harmonic transition-state theory on optB88-vdW//rev-vdW-DF2 run on surface reaction Si2Cl6* → SiCl2SiCl3* + Cl* on NiSi (111), Ni/Si-terminated, carrying 5.2 Cl per nm² beforehand, 1.16 nm² cell (remark: the same calculation in rev-vdW-DF2 missed its lab check on clean surfaces' barriers; the barrier may be too high, as the path starts above the reactants' lowest state; the layer rearranges into a higher form than its reference, and a lower one may exist; the search may have missed a lower arrangement of the layer; may be too fast, as any rise to the separated fragments isn't counted) finished: log10 of the forward rate constant in s⁻¹ (200 °C) = -4.7, log10 of the forward rate constant in s⁻¹ (300 °C) = -1.8, log10 of the forward rate constant in s⁻¹ (400 °C) = 0.3, log10 of the reaction probability per collision from the gas (300 °C, if the layer doesn't block it) = -13.2
harmonic transition-state theory on RPBE//rev-vdW-DF2 run on reaction MoHCp(CO)3* + H* → MoH(CO)3* + CpH* on Mo(110) precovered with 11.4 H per nm², 1.75 nm² cell (remark: it may split as it lands; the barrier may be far too high, as the path may not begin at the reactant's lowest pose; the path's real top is probably higher; only an estimate, as no saddle converged; may be too fast, as any rise to the separated fragments isn't counted) finished: log10 of the forward rate constant in s⁻¹ (200 °C, per site at unit coverages) = -26.1, log10 of the forward rate constant in s⁻¹ (300 °C, per site at unit coverages) = -19.0, log10 of the forward rate constant in s⁻¹ (400 °C, per site at unit coverages) = -14.0
harmonic transition-state theory on optB88-vdW//rev-vdW-DF2 run on reaction Mo((CH3)3CN)2(N(CH3)2)2* → Mo((CH3)3CN)(N(CH3)2)2* + (CH3)3CN* on Si-terminated tetragonal MoSi2(112) precovered with 4.8 CH3 per nm², 1.65 nm² cell (remark: the same calculation in rev-vdW-DF2 missed its lab check on clean surfaces' barriers; the surface itself rearranges; the layer rearranges into a higher form than its reference, and a lower one may exist; getting through the layer probably has a higher barrier; no saddle, and the path may rise further; may be too fast, as any rise to the separated fragments isn't counted) finished: log10 of the forward rate constant in s⁻¹ (200 °C) = -29.7, log10 of the forward rate constant in s⁻¹ (300 °C) = -23.5, log10 of the forward rate constant in s⁻¹ (400 °C) = -19.2, log10 of the reaction probability per collision from the gas (300 °C, if the layer doesn't block it) = -35.2
harmonic transition-state theory on optB88-vdW//rev-vdW-DF2 run on Rh(CH2CHCH2)3* → Rh(CH2CHCH2)2* + CH2CHCH2* on Rh(111) with 1.9 CH2CHCH2/nm² preadsorbed, 1.57 nm² cell (remark: the same calculation in rev-vdW-DF2 missed its lab check on clean surfaces' barriers; the barrier may be far too high, as the path may not begin at the reactant's lowest pose; DFT didn't follow the whole path; may be too fast, as any rise to the separated fragments isn't counted) finished: log10 of the forward rate constant in s⁻¹ (200 °C) = 5.8, log10 of the forward rate constant in s⁻¹ (300 °C) = 7.1, log10 of the forward rate constant in s⁻¹ (400 °C) = 8.0
harmonic transition-state theory on optB88-vdW//rev-vdW-DF2 run on Si3H8* dissociation into SiH3SiH2SiH2* and H* on Si-terminated NbSi2(10-12) with 6.5 preadsorbed Br atoms per nm², 1.53 nm² cell (remark: the same calculation in rev-vdW-DF2 missed its lab check on clean surfaces' barriers; the surface itself rearranges; an adsorbed state may be short-lived; the layer rearranges into a higher form than its reference, and a lower one may exist; the barrier may be far too high, as the top wasn't joined to the reactant; getting through the layer probably has a higher barrier; no saddle, as the path falls straight to the products) finished: log10 of the forward rate constant in s⁻¹ (200 °C) = 4.7, log10 of the forward rate constant in s⁻¹ (300 °C) = 5.8, log10 of the forward rate constant in s⁻¹ (400 °C) = 6.6, log10 of the backward rate constant in s⁻¹ (300 °C, per site at unit coverages) = 8.3
harmonic transition-state theory on optB88-vdW//rev-vdW-DF2 run on the reaction NH* + O* → OH* + N* on Al-terminated Ni2Al3(10-11) (remark: the same calculation in rev-vdW-DF2 missed its lab check on barriers; a much lower path may exist) finished: log10 of the forward rate constant in s⁻¹ (200 °C, per site at unit coverages) = -6.0, log10 of the forward rate constant in s⁻¹ (300 °C, per site at unit coverages) = -2.7, log10 of the forward rate constant in s⁻¹ (400 °C, per site at unit coverages) = -0.4, log10 of the backward rate constant in s⁻¹ (300 °C, per site at unit coverages) = 0.0
harmonic transition-state theory on optB88-vdW//rev-vdW-DF2 run on surface step SiH3Cl* → SiH2Cl* + H* on the Ni termination of δ-Ni2Si(100) (cell axes b < a < c) covered beforehand with 5.7 CO per nm², 1.05 nm² cell (remark: the same calculation in rev-vdW-DF2 missed its lab check on clean surfaces' barriers; the layer rearranges into a higher form than its reference, and a lower one may exist; it may split as it lands) finished: log10 of the forward rate constant in s⁻¹ (200 °C) = 12.8, log10 of the forward rate constant in s⁻¹ (300 °C) = 12.9, log10 of the forward rate constant in s⁻¹ (400 °C) = 12.9
harmonic transition-state theory on RPBE//rev-vdW-DF2 run on the reaction CH3CH(CH3)OH* → CH3CH(CH3)O* + H* on Ru(0001) precovered with 0.6 cymene per nm², 1.59 nm² cell, cymene: p-cymene (remark: may be too fast, as any rise to the separated fragments isn't counted; the reactant is unbound in this method, so this means little) finished: log10 of the forward rate constant in s⁻¹ (200 °C) = 6.6, log10 of the forward rate constant in s⁻¹ (300 °C) = 7.7, log10 of the forward rate constant in s⁻¹ (400 °C) = 8.5
harmonic transition-state theory on optB88-vdW//rev-vdW-DF2 run on decomposition of *Ir(CH2CHCH2)(CO)3 to *Ir(CO)3 and *CH2CHCH2 on NH-modified Ir(111) (NH coverage 5.6 nm⁻²), 1.61 nm² cell (remark: the same calculation in rev-vdW-DF2 missed its lab check on clean surfaces' barriers; a bond is so stretched that an adsorbate may be little more than its pieces; a ligand is bound by another atom than usual; the layer rearranges into a higher form than its reference, and a lower one may exist; an adsorbed state may be short-lived; the layer has a lower arrangement that the search missed; the barrier may be far too high, as the path may not begin at the reactant's lowest pose; the search may have missed a lower arrangement of the layer; the barrier may be far too high, as the top wasn't joined to the reactant; no saddle, as the path falls straight to the products; may be too fast, as any rise to the separated fragments isn't counted) finished: log10 of the forward rate constant in s⁻¹ (200 °C) = 2.6, log10 of the forward rate constant in s⁻¹ (300 °C) = 4.3, log10 of the forward rate constant in s⁻¹ (400 °C) = 5.5
harmonic transition-state theory on optB88-vdW//rev-vdW-DF2 run on the reaction TaH(NH3)Cp2* → Ta(NH3)Cp2* + H* on N-terminated ε-TaN(10-11) (remark: the same calculation in rev-vdW-DF2 missed its lab check on barriers; an adsorbate's ring lies on the surface, and has nearly left its metal; the barrier may be far too high, as the path may not begin at the reactant's lowest pose) finished: log10 of the forward rate constant in s⁻¹ (200 °C) = 6.2, log10 of the forward rate constant in s⁻¹ (300 °C) = 7.3, log10 of the forward rate constant in s⁻¹ (400 °C) = 8.0
harmonic transition-state theory on RPBE//rev-vdW-DF2 run on the reaction SiCl4* → SiCl3* + Cl* on Si/Ti-terminated Ti5Si3(0001) (remark: the program warned about an electronic state; the barrier may be too low, as DFT didn't follow the whole path) finished: log10 of the forward rate constant in s⁻¹ (200 °C) = 12.3, log10 of the forward rate constant in s⁻¹ (300 °C) = 12.3, log10 of the forward rate constant in s⁻¹ (400 °C) = 12.3, log10 of the backward rate constant in s⁻¹ (300 °C, per site at unit coverages) = -6.2, log10 of the reaction probability per collision from the gas (300 °C) = 0.0
harmonic transition-state theory on r2SCAN+rVV10//rev-vdW-DF2 run on reaction Hf(CH3)Cp2* → HfCp2* + CH3* on Hf/N-terminated HfN(100) (remark: the same calculation in rev-vdW-DF2 missed its lab check on barriers; the saddle has no imaginary mode on a rigid slab) finished: log10 of the forward rate constant in s⁻¹ (200 °C) = 8.7, log10 of the forward rate constant in s⁻¹ (300 °C) = 9.5, log10 of the forward rate constant in s⁻¹ (400 °C) = 10.0, log10 of the backward rate constant in s⁻¹ (300 °C, per site at unit coverages) = 5.0
harmonic transition-state theory on RPBE//rev-vdW-DF2 run on the reaction SiClF* → SiF* + Cl* on Co/Si-terminated CoSi2(110) finished: log10 of the forward rate constant in s⁻¹ (200 °C) = 8.7, log10 of the forward rate constant in s⁻¹ (300 °C) = 9.4, log10 of the forward rate constant in s⁻¹ (400 °C) = 9.9, log10 of the backward rate constant in s⁻¹ (300 °C, per site at unit coverages) = 6.7
harmonic transition-state theory on r2SCAN+rVV10//rev-vdW-DF2 run on the reaction ZrI* + H* → Zr* + HI* on Al-terminated D023-ZrAl3(110) (remark: the same calculation in rev-vdW-DF2 missed its lab check on barriers; no saddle was found on the path) finished: log10 of the forward rate constant in s⁻¹ (200 °C, per site at unit coverages) = -14.8, log10 of the forward rate constant in s⁻¹ (300 °C, per site at unit coverages) = -9.6, log10 of the forward rate constant in s⁻¹ (400 °C, per site at unit coverages) = -6.0, log10 of the backward rate constant in s⁻¹ (300 °C, per site at unit coverages) = 12.9
harmonic transition-state theory on RPBE//rev-vdW-DF2 run on the reaction Ti(N(CH3)2)2Cl2* → Ti(N(CH3)2)2Cl* + Cl* on Al-terminated Al3Ti(110) precovered with 8.6 Cl per nm², 1.4 nm² cell (remark: the surface itself rearranges; the layer rearranges into a higher form than its reference, and a lower one may exist; may include a further rebuilding of the surface; the layer is metastable; only an estimate, as no saddle converged; may be too fast, as any rise to the separated fragments isn't counted; the reactant is unbound in this method, so this means little) finished: log10 of the forward rate constant in s⁻¹ (200 °C) = -8.5, log10 of the forward rate constant in s⁻¹ (300 °C) = -4.9, log10 of the forward rate constant in s⁻¹ (400 °C) = -2.4
harmonic transition-state theory on r2SCAN+rVV10//rev-vdW-DF2 run on ALD surface step RuCl* + H* → Ru* + HCl* on the Al/Ru-terminated RuAl(110) slab (remark: the same calculation in rev-vdW-DF2 missed its lab check on barriers; the path's real top is probably higher; probably too high; only an estimate, as no saddle converged; the slab's lower magnetic state isn't used) finished: log10 of the forward rate constant in s⁻¹ (200 °C, per site at unit coverages) = -12.2, log10 of the forward rate constant in s⁻¹ (300 °C, per site at unit coverages) = -7.5, log10 of the forward rate constant in s⁻¹ (400 °C, per site at unit coverages) = -4.1, log10 of the backward rate constant in s⁻¹ (300 °C, per site at unit coverages) = 10.2
harmonic transition-state theory on rev-vdW-DF2 run on SiCl3OCH3* → SiCl2OCH3* + Cl* step on ZrSi2(021) with Si termination and axes c < a < b (remark: this method missed its lab check on barriers; an adsorbed state has a lower form, perhaps behind a barrier; the saddle is mainly another motion than the bond's breaking) finished: log10 of the forward rate constant in s⁻¹ (200 °C) = 9.4, log10 of the forward rate constant in s⁻¹ (300 °C) = 9.8, log10 of the forward rate constant in s⁻¹ (400 °C) = 10.0
harmonic transition-state theory on rev-vdW-DF2 run on Al(acac)(CH3)2(ads) → Al(CH3)2(ads) + acac(ads) on Ni(111), acac: acetylacetonate (remark: this method missed its lab check on barriers; a pose with a barely broken bond is lower; DFT didn't follow the whole path) finished: log10 of the forward rate constant in s⁻¹ (200 °C) = 5.6, log10 of the forward rate constant in s⁻¹ (300 °C) = 7.0, log10 of the forward rate constant in s⁻¹ (400 °C) = 8.0
harmonic transition-state theory on rev-vdW-DF2 run on reaction NiCp(NO)* → Ni(cyclo[CCHCHCHCH])(NO)* + H* on Al/Ni-terminated NiAl(110) precovered with 12.8 Al per nm², 0.94 nm² cell (remark: this method missed its lab check on clean surfaces' barriers; the surface itself rearranges; the barrier may be too low, as DFT didn't follow the whole path; may be too fast, as any rise to the separated fragments isn't counted) finished: log10 of the forward rate constant in s⁻¹ (200 °C) = -3.4, log10 of the forward rate constant in s⁻¹ (300 °C) = -0.6, log10 of the forward rate constant in s⁻¹ (400 °C) = 1.4, log10 of the reaction probability per collision from the gas (300 °C) = 0.0
harmonic transition-state theory on rev-vdW-DF2 run on SiH4* → SiH3* + H* elementary reaction on Si-terminated PtSi ((011) facet, axes b < a < c) with an Si precoverage of 15.8 per nm², 1.58 nm² cell (remark: this method missed its lab check on clean surfaces' barriers; the search may have missed a lower arrangement of the layer) finished: log10 of the forward rate constant in s⁻¹ (200 °C) = 5.9, log10 of the forward rate constant in s⁻¹ (300 °C) = 6.8, log10 of the forward rate constant in s⁻¹ (400 °C) = 7.5, log10 of the reaction probability per collision from the gas (300 °C) = -4.9
harmonic transition-state theory on optB88-vdW//rev-vdW-DF2 run on SiH4* dissociation into SiH3* and H* on the Si-terminated (112) surface of tetragonal WSi2 with 16.9 preadsorbed F atoms per nm², 1.24 nm² cell (remark: the same calculation in rev-vdW-DF2 missed its lab check on clean surfaces' barriers; the surface itself rearranges; the layer has a lower arrangement that the search missed; the layer rearranges into a higher form than its reference, and a lower one may exist; may include a further rebuilding of the surface) finished: log10 of the forward rate constant in s⁻¹ (200 °C) = -8.2, log10 of the forward rate constant in s⁻¹ (300 °C) = -4.9, log10 of the forward rate constant in s⁻¹ (400 °C) = -2.6
harmonic transition-state theory on RPBE//rev-vdW-DF2 run on CHOH(ads) → CH(ads) + OH(ads) on C54-TiSi2(131), Si/Ti-terminated, Miller indices referred to axes a < b < c finished: log10 of the forward rate constant in s⁻¹ (200 °C) = 11.6, log10 of the forward rate constant in s⁻¹ (300 °C) = 11.9, log10 of the forward rate constant in s⁻¹ (400 °C) = 12.1, log10 of the backward rate constant in s⁻¹ (300 °C, per site at unit coverages) = -4.9